Computed values

Crystal  Space group  System  Method  Remark  Result
monoclinic InGaZnO4 (indium gallium zinc oxide)  P2/m  Hf_In–Li_Zn complex, ordered arrangement of the alloy atoms  r²SCAN  -  pairing energy (positive means attraction) for Hf_In^{+} + Li_Zn^{-} -> (Hf_In-Li_Zn)^{0} 0.48 eV
m-hafnium(IV) oxide  -  Ba_Hf–F_O complex  HSE  the host may rearrange around Ba_Hf–F_O(+2); a lower state of Ba_Hf–F_O(+2) may be missing; the host may rearrange around Ba_Hf(+1); a lower state of Ba_Hf(+1) may be missing  pairing energy (positive means attraction) for Ba_Hf^{+} + F_O^{+} -> (Ba_Hf-F_O)^{2+} 0.44 eV
bixbyite In2O3  Ia-3  Mg on In's site next to Mg on In's site  PBE0  the host may rearrange around Mg_In–Mg_In(+1); the host may rearrange around Mg_In(+1)  pairing energy (positive means attraction) for Mg_In^{0} + Mg_In^{+} -> (Mg_In-Mg_In)^{+} 1.49 eV
beta-Ga2O3  C2/m  vacancy of O next to interstitial H  HSE  -  pairing energy (positive means attraction) for Fermi level at the host's own trapped hole's level -0.51 eV; pairing energy (positive means attraction) for E_F at midgap -0.51 eV